PBEsol + Landauer transport run on Co-doped (21-31) twin boundary in hcp Ru, sitting substitutionally on Ru positions, solute excess counted as 1.07 solute atoms per nm² (remark: the same calculation in r2SCAN missed its lab check on pure metals' clean boundaries; what a magnetic solute adds depends strongly on the functional; the functionals differ on the solute's moment; may not be converged; its magnetic state is unsure) finished: specific resistance for spin-up electrons = 1.54 fΩ m², spin-resolved specific resistance (spin down) = 1.54 fΩ m²